Computed values

harmonic transition-state theory on r2SCAN+rVV10//rev-vdW-DF2 run on step NbBr₅* + Si* → NbBr₄* + SiBr* on Si-terminated NbSi₂(101̄2) at a pre-existing Si coverage of 13.7 per nm², 1.53 nm² cell (remark: the same calculation in rev-vdW-DF2 missed its lab check on clean surfaces' barriers; the surface itself rearranges; the layer has a lower arrangement that the search missed; may be too fast, as any rise to the separated fragments isn't counted) finished: log10 of the forward rate coefficient in s⁻¹ per surface site at 200 °C, for unit coverages of the reactants = 2.2, log10 of the forward rate coefficient in s⁻¹ per surface site at 300 °C, for unit coverages of the reactants = 4.1, log10 of the forward rate coefficient in s⁻¹ per surface site at 400 °C, for unit coverages of the reactants = 5.5
HSE06 + transition-state theory with r2SCAN prefactors run on interstitial H in amorphous In-Ga oxide (In:Ga = 1:1), mean over sites (remark: a learned potential made the glass; not checked against measurements; leaves out hops that are too fast for the theory, which lowers the mean) finished: log10 k_hop(400 °C) in s⁻¹, minimum-E_a H⁺ transfer to a neighbouring O, defect charge +1 = 7.9
r2SCAN molecular dynamics run on (2×1)-reconstructed silicon (100) surface with one hydrogen atom bonded to each dimer atom, one impact of a neutral 25 eV Ne atom, incident along the normal, on a line that passes 1.92 Å from Si 1.2 Å below the top and 0.14 Å from Si 2.5 Å below the top, slab at 0 K, depths below the host's highest atom, negative above it (remark: the slab is thin for this impact; one trajectory, not a mean) finished: depth of the incident particle at 0.8 fs = -2.32 angstrom, depth of the incident particle at 5 fs = -1.67 angstrom, depth of the incident particle at 9.2 fs = -1.02 angstrom, depth of the incident particle at 13.5 fs = -0.37 angstrom, depth of the incident particle at 17.8 fs = 0.28 angstrom, depth of the incident particle at 22.4 fs = 0.92 angstrom
RPBE ΔSCF on r2SCAN+rVV10 geometries run on Cu(111) (clean surface), N atom (bonded to 2 C and Ge, and to Cu of the surface) of intact adsorbed Ge(NMe2)4, coverage 1.14 per nm² (remark: its lab check passed, but had no case like this; the hole is probably overscreened in this small cell) finished: BE(N 1s) relative to the Fermi edge with single-line experimental calibration = 399.39 eV
r2SCAN+rVV10 run on one cesium atom on an unsupported 1T-PtSe₂ monolayer with two selenium vacancies, one on each side, at the closest possible distance, at the transition state for passing through finished: energy required to deform the sheet = 3.95 eV
r2SCAN on r2SCAN+rVV10 geometries run on anatase TiO₂ (101) (bulk I41/amd, free-standing slab, 6 cation layers), 2×1 cell, bare, doped with 1 Ta for Ti and 1 N for O per 39 Å² cell, dopants in the outermost cation layer (remark: not checked against measurements) finished: solution energy (taking up monoclinic TaON and giving off rutile TiO2) = 0.183 eV per Ta, Δ(E_vac,near − E_vac,far) on doping (faces near to and far from the dopants) = -0.08 eV
LAK on r2SCAN geometries run on a-InGaZnO (In:Ga:Zn = 1:3:6), O atom (bonded to 1 Ga and 2 Zn; 2.94 Å from the defect) at interstitial H (charge +1; as a hydroxyl; nearest metals Zn at 2.4 Å, Zn at 2.4 Å, Zn at 2.5 Å, Ga at 2.6 Å and Zn at 2.6 Å) (remark: such values missed their lab check; a learned potential made the glass; the sign means little, as η is near 1) finished: NQCC C_Q for ¹⁷O = 4.38 MHz
r2SCAN on r2SCAN+rVV10 geometries run on Ti(0001) (clean surface), surface Ti atom (bonded to H and 9 Ti, and to N, C and Si of the adsorbate; 0.3 Å above the adsorbate-free surface's top heavy atom) beside reacted SiMe2(NMe2)2 (split into C4H10NSi (on Ti), 2 × H (on Ti) and C2H6N (on Ti)), coverage 0.84 per nm² (remark: other products may be lower) finished: Bader charge on Ti in the ground state = 1.00 e, Bader charge of Ti with the core hole (hole charge included) = 0.40 e
DFT (LDA) run on Ba-doped rock-salt CaO (2 Ba replacing Ca in 16 formula units), one quasi-random cell, stress-free (remark: not checked against measurements) finished: ΔE_mix vs. 0.875 CaO + 0.125 BaO, both rock salt = 120.5 meV per formula unit
r2SCAN+rVV10 run on shorted metal-ferroelectric-metal structure of Pca2_1 Hf₀.₅Zr₀.₅O₂(001) with Ta(110) as top and bottom electrodes, 8 cation planes thick, ordered alloy, bcc Ta strained to fit the film, abrupt single-domain model, polarization counted from cubic fluorite, polarized from bottom to top, with one O moved from the film's outermost layer into the electrode at the bottom interface, one per 79 Å², neutral cell (remark: not checked against measurements) finished: defect-induced Bader electron gain of the bottom electrode's own atoms = -0.52, Bader electron transfer from the defect to the top electrode atoms = -0.06, q_Bader of the moved O = -1.40 e, d_pen of the moved O past the electrode's first metal plane = 1.07 angstrom
r2SCAN+rVV10 with HSE06 band edges + a hydrogenic model with r2SCAN's band mass run on zinc blende cadmium(II) telluride, Agᵢ defect, in the growth that favours it most, with chemical potentials relative to the elements of 0 eV for Ag (remark: a lower state may be missing; not checked against measurements) finished: E_f(q = 0, E_F = E_VBM) = 1.47 eV
PBEsol on HSE06 geometries run on hexagonal lanthanum(III) oxide, vanadium on the lanthanum site, charge +1, spin 1/2, about Cs symmetry, nucleus: V with 4 O at 1.77 to 1.86 Å, part of the defect and with the most spin (remark: not checked against measurements) finished: vanadium-51 quadrupolar coupling C_Q = 6.72 MHz
HSE06 on r2SCAN geometries run on gallium zinc oxide (amorphous, 2 Ga per 1 Zn), O atom (bonded to 2 Ga and 2 Zn at 1.91 to 2.10 Å), defect-free, quenched sample 7 (remark: such values missed their lab check; a learned potential made the glass) finished: NQCC C_Q for ¹⁷O = 3.26 MHz
DFT-r2SCAN run on monoclinic gallia, nearest-neighbor S_O–Fe_Ga pair, in its lowest form at each charge (remark: not checked against measurements) finished: (+2/0) thermodynamic transition level above the valence band edge = 0.70 eV, linear pressure coefficient of ε(+2/0) − E_VBM = 3 meV/GPa, pressure dependence of the (+2/0) level depth below E_C, d(E_C − E_T)/dP = 42 meV/GPa
r2SCAN+rVV10 run on Ba₄Ti₃O₁₀ member of the Ruddlesden-Popper homologous series, (001) film at 0% biaxial strain, space group Fmm2, the ideal Ruddlesden-Popper cell's axes a ≤ b (remark: not checked against measurements; the cell is polar, so this may be a frozen ferroelectric's response) finished: ionic contribution to the polarization based on formal charges = 15.7 μC/cm2
harmonic transition-state theory on r2SCAN+rVV10//rev-vdW-DF2 run on reaction SiH3CH3* → CH3* + SiH3* on Si-terminated MnP-type RhSi(011) (axes b < a < c) precovered with 8.8 CH3 per nm², 1.58 nm² cell (remark: the same calculation in rev-vdW-DF2 missed its lab check on clean surfaces' barriers; the layer rearranges into a lower form than its reference; the layer has a lower arrangement that the search missed; counts from the reactant's rearranged layer; the top may be too high, as its layer is in a higher form than the reactant's; the search may have missed a lower arrangement of the layer; only an estimate, as no saddle converged) finished: log10 of the forward rate constant in s⁻¹ at 200 °C = -26.2, log10 of the forward rate constant in s⁻¹ at 300 °C = -19.7, log10 of the forward rate constant in s⁻¹ at 400 °C = -15.1